Within VASP (PBE, rigid bands), H|Si3|Cl at −2.5% strain with 16×10¹² electrons per cm² is found to have a Stark-induced change in the band gap of -45 meV, a gate bias of 2.35 V and a capacitance-equivalent oxide thickness of 1.71 nm. H|Ge1Si1|Cl at −2.9% strain with 16.5×10¹² holes per cm² was studied in r2SCAN meta-GGA, where its Stark-induced change in the band gap equals 44 meV. H|Si2|H at +0.5% strain with 7×10¹² holes per cm² was studied in VASP (PBE, rigid bands), where its Stark-induced change in the band gap equals -6 meV, its gate bias equals -0.868 V and its capacitance-equivalent oxide thickness equals 1.76 nm. Br|Ge3|CN at −1.5% strain with 19×10¹² electrons per cm² was studied in r2SCAN meta-GGA, where its Stark-induced change in the band gap equals 13 meV and its capacitance-equivalent oxide thickness equals 1.42 nm. H|Ge2Si2|CN at −1% strain with 14.5×10¹² holes per cm² was studied in r2SCAN meta-GGA, where its Stark-induced change in the band gap equals 119 meV. CN|Ge1Si3|H at −0.48% strain with 25×10¹² holes per cm² was studied in VASP (PBE, rigid bands), where its Stark-induced change in the band gap equals 126 meV, its gate bias equals -6.31 V and its capacitance-equivalent oxide thickness equals 1.83 nm. electron-doped Br/Si3/CH₃ (n = 1.9×10¹³ cm⁻², strain ε = +1%) was studied in our DFT code (LDA, rigid bands), where its Stark-induced change in the band gap equals 25 meV and its capacitance-equivalent oxide thickness equals 1.46 nm. H|Si3|Br at −2.5% strain with 8×10¹² holes per cm² was studied in our DFT code (LDA, rigid bands), where its Stark-induced change in the band gap equals -54 meV. Within our DFT code (LDA, charged gate), Br|Ge2|H at +0.27% strain with 19.35×10¹² holes per cm² is found to have a Stark-induced change in the band gap of 28 meV and a capacitance-equivalent oxide thickness of 1.38 nm. Within VASP (PBE, rigid bands), H|Ge1Si2Ge1|CH3 at −2% strain with 5×10¹² holes per cm² is found to have a Stark-induced change in the band gap of -81 meV and a capacitance-equivalent oxide thickness of 1.87 nm. Within Quantum ESPRESSO (PBE, charged gate), CCH|Si3|H at +1.5% strain with 11×10¹² electrons per cm² is found to have a Stark-induced change in the band gap of 14 meV. Within VASP (PBE, rigid bands), CN|Ge1Si1|Br at −2.5% strain with 20×10¹² holes per cm² is found to have a Stark-induced change in the band gap of 54 meV.